Crystal & System & Functional & Remark & Result \\
\hline
Pt(CH2CHCH2)2 adsorbed on Si-terminated PtSi(011) (axes b < a < c) precovered with 2.5 H per nm² & supercell area of 1.58 nm² & rev-vdW-DF2 & - & q_ads (Bader) -1.37 e; adsorption-induced work function change -0.79 eV; largest harmonic frequency of the adsorbed species 3113 1/cm \\
RhF4 on the Si-terminated RhSi(011) surface (MnP type, axes b < a < c) with a precoverage of 7.6 F per nm² & supercell area of 1.58 nm² & rev-vdW-DF2 & the surface itself rearranges; an adsorbed state may be short-lived; the search may have missed a lower arrangement of the layer & q_ads (Bader) -2.05 e; adsorption-induced work function change -0.42 eV; largest harmonic frequency of the adsorbed species 533 1/cm \\
RuCl adsorbed on Ru/Si-terminated CsCl-type RuSi(110) precovered with 14.4 Si per nm² & supercell area of 0.97 nm² & rev-vdW-DF2 & an adsorbed state may be short-lived & q_ads (Bader) -1.19 e; adsorption-induced work function change 0.29 eV; largest harmonic frequency of the adsorbed species 244 1/cm \\
AlCl3(ads) on θ-CuAl2(001) (Al-term., 6.8 I/nm² preadsorbed) & supercell area of 1.46 nm² & rev-vdW-DF2 & the surface itself rearranges & q_ads (Bader) -0.09 e; adsorption-induced work function change 0.82 eV; largest harmonic frequency of the adsorbed species 550 1/cm \\
SiHI2 on CoSi(100) with mixed Co/Si termination and an iPr-amd precoverage of 1.3 per nm² & 1.56 nm² cell, iPr-amd: N,N'-diisopropylacetamidinate & rev-vdW-DF2 & a bond is so stretched that an adsorbate may be little more than its pieces & q_ads (Bader) -0.48 e; adsorption-induced work function change 0.37 eV; largest harmonic frequency of the adsorbed species 1701 1/cm \\
Ir(CH2CHCHCH2)Cp adsorbed on Ir(111) precovered with 5.6 NH per nm² & 1.61 nm² cell & rev-vdW-DF2 & the layer has a lower arrangement that the search missed; the search may have missed a lower arrangement of the layer & q_ads (Bader) 0.03 e; adsorption-induced work function change -0.25 eV; largest harmonic frequency of the adsorbed species 3153 1/cm \\
AlEt3 adsorbed on bare In0.5Ga0.5As(110) & molecularly adsorbed at 0.69 per nm² & r²SCAN+rVV10 & the alloy is an ordered stand-in & adsorbate net charge from Bader analysis 0.23 e; change in vacuum level on adsorption -0.34 eV \\
CH2CHCH2 adsorbed on Al/Co-terminated CoAl(110) precovered with 6.6 AlCl per nm² & 0.91 nm² cell & rev-vdW-DF2 & an adsorbed state may be short-lived & q_ads (Bader) -0.34 e; adsorption-induced work function change -0.05 eV; largest harmonic frequency of the adsorbed species 3136 1/cm \\
CH2CHCHC on the Ni/Si-terminated NiSi(010) surface (b < a < c setting) & - & rev-vdW-DF2 & - & q_ads (Bader) -1.97 e; Δφ on adsorption at 1.16 nm² per adsorbate -0.47 eV; largest harmonic frequency of the adsorbed species 3055 1/cm \\
HCHO/Ru(0001) precovered with hfac at a density of 1.3 nm⁻² & 1.59 nm² cell, hfac: hexafluoroacetylacetonate & rev-vdW-DF2 & - & q_ads (Bader) -0.55 e; adsorption-induced work function change -0.11 eV; largest harmonic frequency of the adsorbed species 2997 1/cm \\
Zr(C2H5)Cp2Cl adsorbed on Al-terminated D023-ZrAl3(110) & - & rev-vdW-DF2 & - & q_ads (Bader) -0.16 e; Δφ on adsorption at 2.45 nm² per adsorbate -0.55 eV; largest harmonic frequency of the adsorbed species 3161 1/cm \\
RuCl4 adsorbed on Al-terminated RuAl(100) precovered with 2.8 CH3CH(CH2)CH3 per nm² & 1.07 nm² cell & rev-vdW-DF2 & the layer rearranges into a higher form than its reference, and a lower one may exist & q_ads (Bader) -2.70 e; adsorption-induced work function change 1.08 eV; largest harmonic frequency of the adsorbed species 288 1/cm \\
adsorbed AlI3 on Al-terminated Al3Ti(110) carrying 17.9 pre-adsorbed Ti per nm² & supercell area of 1.4 nm² & rev-vdW-DF2 & the surface itself rearranges; the program warned about an electronic state; an adsorbate has partly split; it may split as it lands & q_ads (Bader) -1.57 e; adsorption-induced work function change -0.12 eV; largest harmonic frequency of the adsorbed species 169 1/cm \\
CF2 adsorbate on a fluorinated wz-ZnO(0001) slab with 5.6 bridging F per nm² & molecularly adsorbed at 0.92 per nm² & r²SCAN+rVV10 & the slab has an unscreened polarization field; a bond of the surface opens & adsorbate net charge from Bader analysis -0.01 e; change in vacuum level on adsorption 0.31 eV \\
ZrCl4 on the (0001) surface of low quartz, α-SiO2, with 9.7 F per nm² & molecularly adsorbed at 0.70 per nm² & r²SCAN+rVV10 & - & adsorbate net charge from Bader analysis 0.03 e; change in vacuum level on adsorption 0.31 eV \\
GaEt3 adsorbed on 4H-SiC(0001), with one H on each top Si atom & molecularly adsorbed at 1.02 per nm² & r²SCAN+rVV10 & - & adsorbate net charge from Bader analysis -0.03 e; change in vacuum level on adsorption 0.03 eV \\
H2O on Rh(211) with 7.5 preadsorbed O atoms per nm² & supercell area of 1.07 nm² & rev-vdW-DF2 & - & q_ads (Bader) 0.08 e; adsorption-induced work function change -0.24 eV; largest harmonic frequency of the adsorbed species 3599 1/cm \\
(CH3)2NNH2 on Mo(110) with 5.3 preadsorbed I atoms per nm² & supercell area of 1.12 nm² & rev-vdW-DF2 & - & q_ads (Bader) 0.00 e; adsorption-induced work function change -0.52 eV; largest harmonic frequency of the adsorbed species 3271 1/cm \\
SiH2(NHtBu)2 adsorbed on bare β-Ga2O3(010) & molecularly adsorbed at 0.49 per nm² & r²SCAN+rVV10 & the surface is metastable, as it has a lower form; at best metastable, as a reacted form is lower in r2SCAN+rVV10; a bond of the surface opens & adsorbate net charge from Bader analysis 0.48 e; change in vacuum level on adsorption -0.62 eV \\
HI on the Al/Sc-terminated (111) surface of Al3Sc at an initial I coverage of 6.0 atoms nm⁻² & supercell area of 1.16 nm² & rev-vdW-DF2 & - & q_ads (Bader) -0.05 e; adsorption-induced work function change 0.22 eV; largest harmonic frequency of the adsorbed species 1962 1/cm \\
adsorbed CO on β-Si3N4(10-10) with surface densities of 4.5 nm⁻² NH2 and 4.5 nm⁻² NH & molecularly adsorbed at 0.76 per nm² & r²SCAN+rVV10 & - & adsorbate net charge from Bader analysis -0.02 e; change in vacuum level on adsorption 0.02 eV \\
Hf(NH3)CpCl3 adsorbed on Hf/N-terminated HfN(100) & - & rev-vdW-DF2 & an adsorbate's ring lies on the surface, and has nearly left its metal & q_ads (Bader) -1.35 e; Δφ on adsorption at 1.54 nm² per adsorbate -0.35 eV; largest harmonic frequency of the adsorbed species 3452 1/cm \\
SiH3 adsorbed on Si-terminated Mo3Si(110) precovered with 3.7 PF3 per nm² & 1.35 nm² cell & rev-vdW-DF2 & - & q_ads (Bader) -0.09 e; adsorption-induced work function change -0.05 eV; largest harmonic frequency of the adsorbed species 2079 1/cm \\
Co(iPr-dad)2 adsorbed on Si-terminated CoSi2(111) precovered with 2.0 N(CH3)2 per nm² & 1.49 nm² cell, iPr-dad: 1,4-diisopropyl-1,4-diazabutadiene & rev-vdW-DF2 & - & q_ads (Bader) 0.07 e; adsorption-induced work function change -0.37 eV; largest harmonic frequency of the adsorbed species 3093 1/cm \\
RuCp2 adsorbed on GaN(0001), with H on three in four of the top Ga atoms & molecularly adsorbed at 0.95 per nm² & r²SCAN+rVV10 & the slab has an unscreened polarization field; a bond of the surface opens & adsorbate net charge from Bader analysis 0.13 e; change in vacuum level on adsorption -1.55 eV \\
Si/Ti-terminated Ti5Si3(0001) with adsorbed CH3CH2CH & - & rev-vdW-DF2 & the program warned about an electronic state & q_ads (Bader) -0.89 e; Δφ on adsorption at 1.44 nm² per adsorbate -0.39 eV; largest harmonic frequency of the adsorbed species 3015 1/cm \\
adsorbed AlH3(N(CH3)3) on IrAl(110) with mixed Al/Ir termination and a precoverage of 2.9 CH2CHCH2 per nm² & supercell area of 1.02 nm² & rev-vdW-DF2 & a bond is so stretched that an adsorbate may be little more than its pieces & q_ads (Bader) 0.82 e; adsorption-induced work function change -1.39 eV; largest harmonic frequency of the adsorbed species 3055 1/cm \\
MeOH adsorbed on AlN(10-10), with one F on each top Al and one H on each top N & molecularly adsorbed at 1.08 per nm² & r²SCAN+rVV10 & - & adsorbate net charge from Bader analysis 0.03 e; change in vacuum level on adsorption -0.71 eV \\
atomic I adsorbed on Si-terminated C54-TiSi2(111) precovered with 6.6 I per nm² & supercell area of 1.36 nm² & rev-vdW-DF2 & the surface itself rearranges & q_ads (Bader) -0.34 e; adsorption-induced work function change -0.02 eV; largest harmonic frequency of the adsorbed species 134 1/cm \\
SiH3 on the Si-terminated tetragonal WSi2(112) surface at an initial O coverage of 12.9 atoms/nm² & supercell area of 1.24 nm² & rev-vdW-DF2 & the surface itself rearranges; may include a further rebuilding of the surface & q_ads (Bader) -0.03 e; adsorption-induced work function change -0.21 eV; largest harmonic frequency of the adsorbed species 2183 1/cm \\
AlH3(N(CH3)3) adsorbed on Al/Ni-terminated NiAl(110) precovered with 3.7 (Cp) per nm² & 1.64 nm² cell & rev-vdW-DF2 & the layer rearranges into a higher form than its reference, and a lower one may exist & q_ads (Bader) 0.41 e; adsorption-induced work function change -0.18 eV \\
WF6 on clean amorphous Al2O3 & molecularly adsorbed at 0.90 per nm² & r²SCAN+rVV10 & partly dissociated, with a bond stretched by over 18%; one small patch, and a learned potential made the glass; at best metastable, as a reacted form is lower in r2SCAN+rVV10 & adsorbate net charge from Bader analysis -0.42 e; change in vacuum level on adsorption 0.34 eV \\